α-alumina (space group R-3c), (v_O–F_O) defect complex, charge 0, spin 1/2, about C1 symmetry, nucleus: Al with 5 O at 1.88 to 2.01 Å, 2.71 Å from the atom with the most spin
functional: r2SCAN on HSE06 geometries
remark: the isotropic part lacks core polarization
²⁷Al isotropic hyperfine coupling constant: 480 MHz
axial part b of the aluminum-27 hyperfine interaction (A∥ = A_iso + 2b): 18.8 MHz

wurtzite AlN (space group P63mc), vacancy of N, charge +2, spin 1/2, about C3v symmetry, nucleus: Al with 4 N at 1.87 to 1.92 Å, 2.97 Å from the atom with the most spin, mean of 6 alike
functional: HSE06 hybrid DFT
remark: rough, as it's sensitive to the k-mesh; the isotropic part lacks core polarization
²⁷Al isotropic hyperfine coupling constant: 7.23 MHz
axial part b of the aluminum-27 hyperfine interaction (A∥ = A_iso + 2b): 0.51 MHz